Calculated properties

With r²SCAN+rVV10, we obtain for the band of the C-H stretch of CH3 bonded to two Si (the 3rd highest in wavenumber of 3 such; one mode per cell) at the reacting site after the step SiMe3(NMe2) → SiMe3* + NMe2* on Si₃N₄(0001) (β phase, clean surface) (A_cell = 1.5 nm²) (remark: the product may have lower forms) a mean length of the stretching bonds of 1.128 Å and a Cartesian force constant between the bond's two atoms (along the bond) of 23.1 eV/Å².